Computed values

| crystal | case | functional | remark | min. d(Cl–Ir), adsorbate Cl to surface Ir [angstrom] | largest-magnitude change in Cl-Cl bond length on adsorption (signed) [angstrom] |
|---|---|---|---|---|---|
| Cl<sub>2</sub> on Ir(111) with one fcc-hollow O per four surface Ir atoms in a (2×2) arrangement | associative (non-dissociative) adsorption at 0.98 nm⁻² | r2SCAN+rVV10 | at best metastable, as a reacted form is lower in r2SCAN+rVV10 | 2.29 | 0.249 |